Q: What does ωB97M-V//ωB97X-D3(BJ) give for gaseous SiCl3(SH) (name: trichloro(sulfanyl)silane)?
A: The Cl-centred 3p character of the orbital holding the additional electron in the structurally relaxed anion is 36 %, the Si-centred 3s character of the orbital holding the additional electron in the structurally relaxed anion is 28 %, the Si-centred 3p character of the orbital holding the additional electron in the structurally relaxed anion is 24 %, the S-centred 3p character of the orbital holding the additional electron in the structurally relaxed anion is 6 %, the residual weight of the relaxed anion's extra-electron orbital after projecting out the occupied free-atom shells is 5 % and the rms radius of the anion orbital holding the extra electron after geometry relaxation is 2.1 Å.

Task: estimate the ωB97M-V//ωB97X-D3(BJ) result for gaseous GeFCl2 (name: dichlorofluorogermyl radical).
Answer: Cl-centred 3p character of the orbital holding the additional electron in the structurally relaxed anion 40 %, Ge-centred 4s character of the orbital holding the additional electron in the structurally relaxed anion 29 %, Ge-centred 4p character of the orbital holding the additional electron in the structurally relaxed anion 21 %, F-centred 2p character of the orbital holding the additional electron in the structurally relaxed anion 8 % and rms radius of the anion orbital holding the extra electron after geometry relaxation 2.0 Å